Simulation summary

## CaCoSi$_3$ (I4mm)
DFT (r2SCAN) results
real relative permittivity (n² − k²) at 633 nm: -0.50
imaginary part of the dielectric constant at a wavelength of 633 nm: 19

## NaFeS2 (C2/m)
r2SCAN+rVV10 results
E$_{hull}$: 45 meV/atom
cohesive energy E$_c$: 3.93 eV atom⁻¹
crystal density: 2.71 g/cc

## Y2RhIr (P4/mmm)
DFT (r2SCAN) results
Y 4d electron count per atom (filled states): 2.0
DOS-weighted average of E − E$_F$ over occupied Y 4d states: -2.70 eV
Rh 4d electron count per atom (filled states): 8.5
DOS-weighted average of E − E$_F$ over occupied Rh 4d states: -2.39 eV
Ir 5d electron count per atom (filled states): 8.1
DOS-weighted average of E − E$_F$ over occupied Ir 5d states: -2.63 eV

## Pb2MgReO6 (Fm-3m)
DFT (r2SCAN) results
Fermi-level density of states g(E$_F$) in the presence of SOC: 0.33 per eV per atom

## Hf$_2$MoZn$_2$ (Cmmm)
DFT (r2SCAN) results
volume: 18 Å3/atom

## CdSeTeZn (Cc)
r2SCAN+rVV10 results
stiffness coefficient c$_{46}$: -0.1 GPa

## Pd$_3$Se$_2$ (Cmcm)
DFT (r2SCAN) results
modulus of rigidity: 30.7 GPa
modulus of elasticity: 85.2 GPa
Poisson's ratio: 0.39
crystal density: 9.20 g/cc
hydrostatic bulk modulus: 127 GPa
universal elastic anisotropy (A$_U$): 0.12

## ordered Zr$_{0.5}$Ti$_{0.5}$C (R$\bar{3}$m)
DFT (r2SCAN) results
density of electronic states at ε$_F$: 0.13 per eV per atom

## YFe6Ga6 (Immm)
DFT (r2SCAN) results
Y 4d partial density of states at the Fermi level per eV per Y atom: 0.38
Fe 3d partial density of states at the Fermi level per eV per Fe atom: 0.51
Ga 4s partial density of states at the Fermi level per eV per Ga atom: 0.025
Ga 4p partial density of states at the Fermi level per eV per Ga atom: 0.27

## Nb$_2$Pd (P4/nmm)
DFT (r2SCAN) results
reflectance at 450 nm: 56 %
reflectance at 550 nm: 62 %
reflectance at 633 nm: 61 %
reflectance at 650 nm: 61 %

## Ag$_3$Au$_2$Pd (P6/mmm)
DFT (r2SCAN) results
mean interband ε″ (800–2500 nm): 23

## Ba$_2$Ga$_5$Pd (Cmcm)
DFT (r2SCAN) results
density of electronic states at ε$_F$: 0.31 per eV per atom

## F$_6$Na$_2$PuRb (R3)
DFT (r2SCAN) results
electron density-of-states effective mass: 27 mₑ
effective density of states for electrons at T = 300 K: 3.5e+21 per cm³
separation between the lowest conduction band and the next one of the same spin: 0.07 eV
energy of the opposite-spin conduction band minimum above the CBM: 1.06 eV
hole density-of-states effective mass: 34 mₑ
effective density of states at the valence band edge at 300 K: 5.1e+21 per cm³

## C$_4$H$_{16}$Br$_3$CeO$_4$ (P$\bar{1}$)
r2SCAN+rVV10 shifted to the HSE06 gap results
E$_{onset}$ (direct absorption, α = 1/μm): 6.70 eV
calculated blueshift of the absorption onset from the bandgap: 2.03 eV
E$_{onset}$ (direct absorption, α = 10/μm): 7.68 eV
direct optical absorption coefficient α at λ = 589 nm: 0.00 per μm
ideal PCE at 0.5 μm absorber thickness (direct transitions only): 0.0 %

## O$_6$PuTh$_2$ (P$\bar{3}$m1)
DFT (r2SCAN) results
separation of the two highest valence bands in the VBM spin channel: 0.17 eV

## Cr$_3$Mn$_3$Nb$_2$O$_{16}$ (P1)
r2SCAN+U results
E$_f$: -2.2 eV atom⁻¹